DFT results

Calculations on Ag2SrGeCl6 (R3, No. 146) with GGA-PBEsol yield a formation energy from the elements of -1.16 eV per atom. Calculations on TaNb3Pt (Cmmm, No. 65) with PET-MAD-S 1.6 (machine-learned potential) yield a formation energy from the elements of -0.24 eV per atom. With r2SCAN meta-GGA, we obtain for CaAuCuSi2 (I-4m2) a formation energy from the elements of -0.48 eV per atom. With GGA-PBEsol, we obtain for BaLaAgO4 (I4mm, No. 107) a formation energy from the elements of -2.03 eV per atom. With SevenNet-0 (machine-learned potential), we obtain for Zr2TiTe6 (R-3, No. 148) (remark: doubtful: it includes the strain energy of another functional's geometry) a formation energy from the elements of -0.84 eV per atom. Calculations on ZrTa3Al2C2 (P3m1, No. 156) with PET-OMAD-S (machine-learned potential) yield a formation energy from the elements of -0.62 eV per atom. Calculations on Mg2Co3Ga (R-3m, No. 166) with AM05 (remark: doubtful: it includes the strain energy of another functional's geometry) yield a formation energy from the elements of -0.11 eV per atom. With r2SCAN meta-GGA, we obtain for MgSc2SnN4 (I-42m) a formation energy from the elements of -1.15 eV per atom. Calculations on Ba2CaSiO5 (P-42m, No. 111) with GGA-PBEsol yield a formation energy from the elements of -2.89 eV per atom. With DFT-LDA, we obtain for HgGePAs (I212121) (remark: doubtful: it includes the strain energy of another functional's geometry) a formation energy from the elements of 0.03 eV per atom. With HSE06 hybrid DFT, we obtain for Mg6SeSTe4 (C2/m) a formation energy from the elements of -1.10 eV per atom. With r2SCAN meta-GGA, we obtain for NbW (Fd-3m, No. 227) a formation energy from the elements of -0.06 eV per atom. With DFT-LDA, we obtain for MgHfIrGa (F-43m, No. 216) a formation energy from the elements of -0.55 eV per atom. With vdW-DF-cx, we obtain for chalcopyrite MgGeP2 a formation energy from the elements of -0.28 eV per atom. Calculations on AgGa3 (P4/mmm, No. 123) with SG4 yield a formation energy from the elements of -0.02 eV per atom. Calculations on Zr2TiS3H3Br3 (Cm, No. 8) with r2SCAN+D3(BJ) yield a formation energy from the elements of -1.39 eV per atom. With HSE06 hybrid DFT, we obtain for WGeSi (C2/c, No. 15) (remark: doubtful: it includes the strain energy of another functional's geometry) a formation energy from the elements of 0.03 eV per atom. Calculations on TiCu4Al (Cmmm, No. 65) with MS2 (remark: doubtful: it includes the strain energy of another functional's geometry) yield a formation energy from the elements of -0.22 eV per atom. With PET-OMat-S (machine-learned potential), we obtain for CdZnSeTe (P3m1, No. 156) a formation energy from the elements of -0.52 eV per atom. Calculations on CsRbCdZrO4 (I-4, No. 82) with MACE-MPA-0 (machine-learned potential) yield a formation energy from the elements of -2.15 eV per atom. Calculations on AlRhF6 (R-3, No. 148) with RPA@r2SCAN yield a formation energy from the elements of -2.68 eV per atom. Calculations on ordered HgS0.5Se0.5 (P6_3mc, No. 186) with GGA-PBEsol yield a formation energy from the elements of -0.20 eV per atom. Calculations on RhTi3 (Pm-3m) with r2SCAN meta-GGA yield a formation energy from the elements of -0.30 eV per atom. Calculations on Zn2GeO4 (Cmc2_1, No. 36) with GGA-PBEsol yield a formation energy from the elements of -1.50 eV per atom.